Simulation summary

According to r²SCAN+rVV10, rhombohedral CrSiSe$_3$ in R$\bar{3}$ has a density-of-states mass of the electrons of 3.87 mₑ, an electron mass in the lightest direction of 0.82 mₑ, an electron mass in the heaviest direction of 3.11 mₑ, an electrons' distance to the next band at their edge of 0.46 eV, a density-of-states mass of the holes of 2.40 mₑ and a hole mass in the lightest direction of 0.51 mₑ. At the DFT-r2SCAN level, TbCrSe3 in Pnma shows a density-of-states mass of the electrons of 1.62 mₑ, an electron mass in the lightest direction of 0.72 mₑ, an electron mass in the heaviest direction of 2.62 mₑ, an electrons' distance to the next band at their edge of 0.53 eV, a density-of-states mass of the holes of 0.69 mₑ and a hole mass in the lightest direction of 0.36 mₑ. At the DFT-r2SCAN level, In2GaAlO6 in P-6m2 shows a density-of-states mass of the electrons of 0.27 mₑ, an electron mass in the lightest direction of 0.27 mₑ, an electron mass in the heaviest direction of 0.28 mₑ, an electrons' distance to the next band at their edge of 2.17 eV, a density-of-states mass of the holes of 12.80 mₑ and a hole mass in the lightest direction of 3.75 mₑ. According to DFT-r2SCAN, trigonal barium zinc niobium oxide in P$\bar{3}$m1 has a density-of-states mass of the electrons of 1.16 mₑ, an electron mass in the lightest direction of 1.03 mₑ, an electron mass in the heaviest direction of 1.78 mₑ, an electrons' distance to the next band at their edge of 0.16 eV, a density-of-states mass of the holes of 4.68 mₑ and a hole mass in the lightest direction of 1.71 mₑ.